Computed values

We ran hybrid DFT (HSE06) on HfMg4O8Sn (space group P2/m) and found that its calculated smallest direct gap is 5.257 eV.
When anatase TiO2 (space group I41/amd) is calculated with GW (G0W0@PBE), the calculated smallest direct gap is 3.953 eV. Measurements on it find a smallest direct gap of 3.5 eV (anatase).
When a two-dimensional crystal of S2Zr (uniaxial Δa/a_0 = +0.75%, with a the shortest lattice vector) is calculated with hybrid DFT (HSE06), the calculated smallest direct gap is 2.478 eV.
When Br12CaCs4Pb3 (space group Im-3m) is calculated with DFT (PBEsol), the calculated smallest direct gap is 2.271 eV.